First-principles data

* a Si dangling bond (backed by three Si) near the interface of SiO2 on Si0.75Ge0.25(001) strained to Si, 0.8 Å into the Si0.75Ge0.25 from interface 2: DFT-HSE06 (remark: one site in one model; one charge is only metastable; this method failed its lab check on Si and SiC) Fermi level position above the Si0.75Ge0.25 VBM where the stable charge state changes between +1 and 0 -0.31 eV